compound; symmetry; system; functional; result
molybdenum ditelluride; -; nanosheet; rev-vdW-DF2; "a-axis length 3.544 Å; average nearest-neighbor distance 2.736 Å; thickness t measured between outermost atomic centres 3.632 Å"
CoAg; P6̄m2; -; PBE+D2; "DOS within ~0.4 eV of EF 1.104 states/eV per atom; spin polarisation of the electronic states near the Fermi level -73.18 %; largest atomic spin magnetic moment 1.823 μB"
ordered AlTe₀.₅Se₀.₅; -; nanosheet, bilayer, parallel stacking, Se over Al; PBEsol+D3(BJ); calculated bandgap energy 1.28 eV
Ga₃PAsSb; Imm2; -; DFT (PBEsol); V/N 23.6 A^3/atom